Calculated properties

crystal	symmetry	case	functional	remark	result
HfSiO4 in non-crystalline form	-	reaction Si-O + HBr → Si-Br + H-O of one molecule with one Si-O bond, for one 1.61 Å Si–O bond chosen for a low-energy transition state, attacked Si bonded to 4 O, leaving O bonded to 1 Si and 1 Hf with a bond angle of 109°	r2SCAN on r2SCAN+rVV10 geometries	barely checked against measurements; a learned potential made the glass; other bonds change too; probably about 0.2 eV too low, to judge by coupled cluster on molecules; the search is unsure in glasses with a metal; the attacked bond doesn't fully break; a higher saddle may lie on the way	transition state energy ETS (referenced to the free gas and pristine glass) 0.67 eV
vacant O site at the 180° domain wall lying in the (100) plane of the polar o-phase (Pca2₁) of HfO2	-	tetragonal mode preserved across the wall, polar layers in registry, charge state +1, defect at (0.25, 0.75, 0.25) in the nonpolar parent cell, 3-fold coordinated O site, one defect per 51 Å² of wall	PBEsol on r2SCAN+rVV10 geometries	not checked against measurements; the wall slides freely from some places; the fixed cell favours places midway through a step; uncorrected for its images' field, which can attract the wall	Eb to the domain wall (positive if attractive) 0.195 eV
amorphous oxide with a metal composition of In:Ga:Zn = 2:1:2	-	O atom (bonded to 1 In, 1 Ga and 1 Zn; 3.23 Å from the defect) at interstitial H (charge +1; as a hydroxyl; nearest metals Ga at 2.5 Å, Ga at 2.5 Å, Zn at 2.6 Å, In at 2.7 Å and In at 2.7 Å)	HSE06 on r2SCAN geometries	such values missed their lab check; a learned potential made the glass; includes a lasting rearrangement of the glass	electric quadrupole coupling constant C_Q of the O-17 nucleus 5.50 MHz
slab of orthorhombic Hf0.5Zr0.5O2 between the (001) faces of two tungsten electrodes, with a further 6.0 O atoms per square nanometre	-	Hf atom (bonded to 6 O at 2.01 to 2.23 Å; 2.1 Å from the defect's centre; 3.1 Å into the orthorhombic Hf0.5Zr0.5O2 from the electrode's outer plane that the polarization points away from) at an O vacancy (1.4 Å outside the electrode's outer plane that the polarization points away from) in a stack	r2SCAN meta-GGA	one small model of the interface; the stack has a lower, rebuilt form; atoms move off their sites; the defect has rebonded away from its first site	ground-state atoms-in-molecules (AIM) charge on Hf 2.66 e; occupancy gain of the atom carrying the core hole (states within about ±1 eV of EF) 0.33
LaCl3 surface with (10-10) orientation	-	ligand transfer Cl* + Sn(acac)2 → acac* + SnCl(acac), which hands acac to a top La atom (originally bonded to 8 Cl), surface unit cell of 1.96 nm²	RPBE//r2SCAN+rVV10	r2SCAN+rVV10 missed its lab check on barriers	barrier height above an intermediate 0.50 eV; apparent activation barrier relative to the separated reactants 0.61 eV; Ea,rev (from the adsorbed products) 1.00 eV
amorphous oxide with a metal composition of In:Ga:Zn = 5:1:6	-	O atom (of a hydroxyl; neighbours Zn at 1.94 Å (which has 4 O), Zn at 1.95 Å (3 O); H at 0.976 Å; 0.98 Å from the defect) at interstitial H (charge -1; as a hydroxyl; nearest metals Zn at 2.5 Å, Zn at 2.6 Å, Ga at 2.6 Å, Zn at 2.7 Å and Zn at 3.0 Å)	r2SCAN meta-GGA	not checked against measurements; a learned potential made the glass; it may ionize in a larger cell; metals trap two of the electrons, and in HSE06 such forms are almost never as stable as charge +1; includes a lasting rearrangement of the glass; without the cell's charged background, about 0.2 eV higher per unit of positive charge; with the core hole its sign may differ	ΔEB(O 1s, initial state) with respect to the pristine-film O average -0.27 eV; initial-state O 1s core-level shift (CLS) from the same atom's binding energy in the pristine structure -0.39 eV
Ir(CH3C(O)CHC(CH2)O)(CO)2(ads) → Ir(CO)2(ads) + CH3C(O)CHC(CH2)O(ads) on Ir(100)	-	-	rev-vdW-DF2	this method puts whole depositions too far uphill	ΔEr (each adsorbed species calculated separately) -0.32 eV
aqueous cleavage of the Ge-Si bond of Ge(OH)2-Si on an edge of a ten-atom cage cut from silicon and capped with H, as on a (100) face, with Si elsewhere (a cluster model of SiGe) by HF2⁻	-	1 M etchant, 3 more waters treated explicitly, associative channel	ωB97M-V/SMD//B3LYP-D4	this method missed its lab check	relative Gibbs energy of the post-reaction complex (25 °C, separated reactants as zero) 0.3 kJ mol⁻¹
clean Co(0001)	-	surface Co atom (bonded to H and 9 Co; level with the adsorbate-free surface's top heavy atom; one of 3 alike) beside reacted HI (split into I (on Co) and H (on Co)), θ = 1.19 nm⁻²	PBEsol ΔSCF on r2SCAN+rVV10 geometries	its lab check passed, but had no case like this; its calibration, in a metal, may not carry over; other products may be lower; about the mean of a spin-split line	Co 2p3/2 core-level binding energy (CLBE, Fermi-level reference, aligned to one measured peak) 778.19 eV
w-AlN	-	interstitial Co atom, defect charge +1, spin moment 2 μB, concentration 1·10²⁰ cm⁻³, neglecting scattering by free electrons and holes	PBEsol (partly with r2SCAN force constants) + T-matrix and Boltzmann transport	the same calculation in r2SCAN missed its lab check on dopants that give free carriers; the defect's scattering is probably a little low; leaves out scattering by the defect's spin or reorientation	average phonon-defect scattering rate at 2 THz 0.98 ns⁻¹; average phonon-defect scattering rate at 3 THz 9.1 ns⁻¹; average phonon-defect scattering rate at 4 THz 140 ns⁻¹; average phonon-defect scattering rate at 6 THz 140 ns⁻¹; average phonon-defect scattering rate at 8 THz 110 ns⁻¹; average phonon-defect scattering rate at 12 THz 100 ns⁻¹
InAl3P4	P-43m	Sr atom occupying an Al lattice site, chemically ordered alloy, elemental reservoirs (Δμi = 0 for all species)	r2SCAN with HSE06 band edges	not converged with the cell's size; not checked against measurements	formation energy with the Fermi level at midgap 1.38 eV; most stable charge state with the Fermi level at midgap -1 e
Hf2Si2O5N2 in non-crystalline form	-	reaction Si-O + NH3 → Si-NH2 + H-O of one molecule with one Si-O bond, minimum encountered when sampling such bonds	r2SCAN on r2SCAN+rVV10 geometries	the same calculation in r2SCAN+rVV10 missed its lab check on reaction energies; a learned potential made the glass; the search is unsure in glasses with a metal	energy change on reaction, starting from the free gas and the gas-free glass (negative when favoured) 0.10 eV
amorphous ternary oxide containing indium and gallium in a mole ratio of 1 to 2	-	O atom (bonded to 3 In and 1 Ga; 2.58 Å from the defect) at an O vacancy (charge 0; the missing O was bonded to 1 In and 2 Ga; nearest metals Ga at 1.5 Å, In at 1.9 Å, Ga at 2.4 Å, In at 3.2 Å and Ga at 3.6 Å)	LAK on r2SCAN geometries	such values missed their lab check; a learned potential made the glass	electric quadrupole coupling constant C_Q of the O-17 nucleus 3.55 MHz
GaF3(s)	R-3c	etch reaction GaF3(s) + 2 CO(g) → GaF3(CO)2(g)	r2SCAN+rVV10	-	energy of the overall reaction per atom removed 1.92 eV
MFM capacitor at V = 0 (film: Pca21 Hf0.5Zr0.5O2 (001), both electrodes: W (110))	-	8 cation planes thick, ordered alloy, bcc W strained to fit the film, abrupt single-domain model, polarization relative to cubic fluorite, Ta replacing the metal in the top electrode's first plane, P pointing away from the top interface	r2SCAN+rVV10	not checked against measurements	ΔΦB,n,top relative to the unmodified interface -0.19 eV
HfO2 (Pca2₁) doped with Ti at 6.25% of the cation sublattice	-	in-plane lattice fixed to the polar phase's (001) plane at +2% biaxial strain, most stable orientation of this phase, one Hf30Ti2O64 special quasirandom structure	DFT-LDA	not checked against measurements	shortest edge length of the pseudo-cubic unit cell 4.899 Å; intermediate pseudocubic lattice constant 5.057 Å; longest pseudocubic axis 5.273 Å
gas-phase ligand-exchange reaction PtF6 + Ga(CH3)3 → Pt(CH3)F5 + Ga(CH3)2F	-	-	transition-state theory with Eckart tunneling on r2SCAN-D4//ωB97X-D3(BJ)	not checked against measurements; in ωB97M-V at 300 °C it's limited by collisions, so only an upper bound; a far lower saddle may exist; overstated, as the saddle lies below the reactants; strong spin-orbit coupling is left out	log10 rate constant (cm3 molecule-1 s-1, 100 °C, high-P limit) -9.6; log10 rate constant (cm3 molecule-1 s-1, 200 °C, high-P limit) -9.6; log10 rate constant (cm3 molecule-1 s-1, 300 °C, high-P limit) -9.5; log10 rate constant (cm3 molecule-1 s-1, 400 °C, high-P limit) -9.5
hydroxylated m-ZrO2(001) at a bridging OH coverage of 7.5 nm⁻²	-	surface Zr atom (bonded to 6 O, and to Cl of the adsorbate; 1.1 Å below the adsorbate-free surface's top heavy atom) beside the adsorbed product of the step O-H* + AlMe2Cl → O-AlMeCl* + CH4, θ = 0.93 nm⁻²	r2SCAN on r2SCAN+rVV10 geometries	the product may have lower forms	initial-state Bader charge of Zr (no core hole) 2.64 e; final-state Bader charge of Zr, including the core-hole charge 2.69 e
splitting of the Si–F bond in Si(SiH3)3–F (a cluster mimicking Si after halogen-based etching) by molecular water under aqueous conditions	-	associative route in pure H₂O, 6 explicit waters in addition to the reactants	PBE0-D3(BJ)/SMD//B3LYP-D4	this method missed its lab check; no saddle was found, so a constrained structure stands in for it	G(TS2) − G(separated reactants) for the Si–F bond-breaking step at 25 °C 54.0 kJ mol⁻¹
the reactant complex of the gas-phase ligand exchange WH(O)F3 + BH3 → WH2(O)F2 + BH2F	-	singlet	r2SCAN-D4//ωB97X-D3(BJ)	not checked against measurements	H(298 K) − ΣH(free reactants, 298 K) -119.7 kJ mol⁻¹
near-interface In dangling bond back-bonded to two As and two O atoms at Al2O3 on In-terminated InAs(001)	-	1.0 Å into the InAs from interface 1, the upper cation-terminated (001) face of InAs against Al2O3, total charge +1, reaction: In-H + H in a bond of the channel → bare In + H2	r2SCAN + transition-state theory with a kT/h prefactor	one path at one site in one model; the bonds that change differ from those named; may include a change elsewhere in the stack; not checked against measurements	order of magnitude, log10(k/s⁻¹), of the forward rate with zero-point vibrational energy correction at 125 °C 6.7; order of magnitude, log10(k/s⁻¹), of the forward rate with zero-point vibrational energy correction at 400 °C 9.5; log10 of the ZPE-corrected reverse rate constant in s⁻¹ at 125 °C -5.7; log10 of the ZPE-corrected reverse rate constant in s⁻¹ at 400 °C 2.1
bare Pt(111)	-	C atom (bonded to 3 H and N; one of 2 alike) of intact adsorbed SiMe3(NMe2), coverage 0.94 per nm²	RPBE ΔSCF on r2SCAN+rVV10 geometries	its lab check passed, but had no case like this	C 1s core-level binding energy (CLBE, Fermi-level reference, aligned to one measured peak) 284.97 eV
rutile GeO2	-	Cu atom occupying a Ge lattice site, charge +1, spin 2, about C2v symmetry, nucleus: O with 2 Ge at 1.86 Å and 1 Cu at 1.94 Å, 1.94 Å from the atom with the most spin, mean of 2 alike	r2SCAN on HSE06 geometries	not a gapped ground state in this method	e²qQ/h for ¹⁷O 7.72 MHz; Voronoi spin population of the atom 0.160 electrons
single Mg adatom at a densely packed step edge of Au(100)	-	-	transition-state theory on r2SCAN+rVV10	this method missed its lab check on barriers; the prefactor is assumed, and may be tenfold off	per-path rate constant for interlayer exchange down the step at 25 °C 2.1e+07 s⁻¹; per-path rate constant for interlayer exchange down the step at 100 °C 2.6e+08 s⁻¹; per-path rate constant for interlayer exchange down the step at 250 °C 4.6e+09 s⁻¹; per-path rate constant for interlayer exchange down the step at 400 °C 2.3e+10 s⁻¹